PET-OMat-S (machine-learned potential) gives a neutral C antisite on the Si site (site 2 of 2) in WSiC2 (P3m1) (32-atom supercell, elemental reference states) a defect formation enthalpy ΔHf of 3.54 eV.
DFT (PBEsol) gives a neutral Bi vacancy (site 2 of 4) in Bi4P2Te5Se (P3m1) (36-atom supercell, elemental reference states) a defect formation enthalpy ΔHf of 1.38 eV.
optB88-vdW predicts that HfN (Immm) has a density of states N(E) averaged over approximately EF ± 0.4 eV of 0.289 states/eV per atom.
optB88-vdW gives NbW2TiSi4 (Pmm2) a density of states N(E) averaged over approximately EF ± 0.4 eV of 0.495 states/eV per atom.
vdW-DF-cx gives an isolated sheet of MoSeTe (P-3m1) (2L) an IP of 4.23 eV.
PBE+D3(BJ) gives SnVSe4 (P2/m) a magnetization M of 0.13 μ_B/atom.
DFT (PBE) gives Ga4Ni3 (110) (C2/m) (10.9 Å slab) a vacuum work function of 4.25 eV.
revPBE gives SnHfSe4 (P2/m) a density of states N(E) averaged over approximately EF ± 0.2 eV of 0.213 states/eV per atom.
rigid-ion Morse (force field) predicts that GeSi3O8 (Cmmm) has an average volume per atom of 8.6 Å³ per atom.
r2SCAN meta-GGA predicts that Si substituting for In (site 3 of 3) in In5P3Bi2 (I-4m2) (10% Si) has an a-axis lattice constant of 4.402 Å, a c-axis lattice parameter of 30.60 Å, an average distance from the impurity site to the 4 nearest atoms of 2.494 Å and a relative change in mean atomic volume of -2.400 %.
r2SCAN meta-GGA gives Si6C5Ge (Pmm2) an a-axis lattice constant of 3.137 Å, a length of lattice vector b of 9.814 Å and a c-axis lattice parameter of 4.536 Å.
DFT (PBEsol) gives InAl2Sc9N12 (C2/m) a theoretical density of 4.731 g/cc, an average nearest-neighbor distance ⟨dNN⟩ of 2.172 Å, an a-axis lattice constant of 5.440 Å, a length of lattice vector b of 9.422 Å, a c-axis lattice parameter of 10.31 Å and a ∠(a, c) of the conventional cell of 100.1 deg.
DFT (PBEsol) predicts that InSc3N4 (11-20) (R-3m) (8.0 Å slab) has a calculated energy gap of 0.49 eV.
DFT (PBE) predicts that Al2Ti4CN (10-10) (P-3m1) (5.3 Å slab) has a vacuum work function of 4.22 eV.
SevenNet-0 (machine-learned potential) gives Ga substituting for Sn in Ba2SnO4 (Pbam) (1 in 4) an energy of substitution of 0.18 eV.
DFT-LDA predicts that BiRb3 (P63/mmc) (remark: doubtful) has a density of states N(E) averaged over approximately EF ± 0.2 eV of 0.103 states/eV per atom.
DFT (PBE) predicts that a neutral Ge vacancy in Mg2GeSiO6 (R3) (40-atom cell) has a calculated largest gap near EF of 3.566 eV and a calculated HOMO-LUMO gap of 0.000 eV.
SevenNet-l3i5 (machine-learned potential) predicts that a neutral O vacancy (5-fold site) in AlYO3 (Imma) (40-atom supercell, elemental reference states) has a defect formation enthalpy ΔHf of 7.70 eV.
MACE-MPA-0 (machine-learned potential) gives SnO2 (0001) (P3221) (6.4 Å slab) a surface energy per unit area of 0.62 J/m2.
DFT (PBE) predicts that AgLiSe (P21) (remark: doubtful: it includes the strain energy of another functional's geometry) has a formation energy per atom of -0.62 eV/atom.
r2SCAN meta-GGA predicts that Fe2CdSr2BaO6 (Cm) has a calculated energy gap of 0.00 eV.
DFT (PBEsol) predicts that Hg3Cd2ZnS3Te3 (010) (Cm) (13.0 Å slab) has a surface energy per unit area of 0.21 J/m2.
LDA (VWN) gives NiCo (P4/mmm) a density of states N(E) averaged over approximately EF ± 0.2 eV of 1.204 states/eV per atom, a spin polarization P close to the Fermi level of -71.05 % and a maximum atom-resolved spin moment of 1.646 μ_B. As measured, NiCo (Fm-3m) has an ordered moment of 1.8 μB (for Co, neutron diffraction).
r²SCAN+D3(BJ)-ATM predicts that a neutral Sc antisite on the In site (site 2 of 2) in In2Sc5YN8 (R3m) (48-atom supercell, elemental reference states) (remark: doubtful: it includes the strain energy of another functional's geometry) has a defect formation enthalpy ΔHf of -4.47 eV.
rev-vdW-DF2 predicts that a sheet of W2MoS4Se2 (Cm) (2 layers) (remark: doubtful) has an electron affinity (EA) of 4.45 eV.
PET-OMAD-S (machine-learned potential) gives HfIn2MgO6 (11-20) (P-3m1) (5.2 Å slab) a surface energy per unit area of 1.03 J/m2.
r2SCAN meta-GGA predicts that a neutral Hf interstitial in TiHfSi2 (P21/m) (32-atom supercell, elemental reference states) (remark: doubtful: it includes the strain energy of another functional's geometry) has a defect formation enthalpy ΔHf of 4.50 eV.
HSE06@PBE predicts that an isolated sheet of SbBiSeTe2 (R3m) (3L) has a calculated energy gap of 0.49 eV.
PET-OMAD-S+D3(BJ) (machine-learned potential) gives GaInP2 (Pmn21) an average volume per atom of 22.0 Å³ per atom.
HSE06@PBE predicts that an isolated sheet of In2SeS (P-3m1) (4L) has an IP of 5.97 eV.
DFT (PBE) gives CuPt-ordered AlGaAs2 (11-20) (R3m) (6.0 Å slab) an electron affinity (EA) of 4.90 eV.
DFT (PBEsol) predicts that half-Heusler SnPdZr (110) (11.2 Å slab) has a surface energy per unit area of 1.92 J/m2.